Computed values

PET-OMat-S (machine-learned potential) gives In₄B₂N₄AsP (space group #8) a shear modulus (Hill average) of 52.65 GPa, a Young's modulus (Hill average) of 136.8 GPa, a Poisson's ratio (Hill average) of 0.299, a longitudinal speed of sound in a polycrystal of 5.546 km/s, a transverse speed of sound in a polycrystal of 2.968 km/s and an elastic Debye temperature of 401.2 K.

optB88-vdW predicts that SrCu (space group #166) (uniaxially strained by -3% along [0001]) (remark: without LO-TO splitting) has a top optical phonon of 174 cm-1.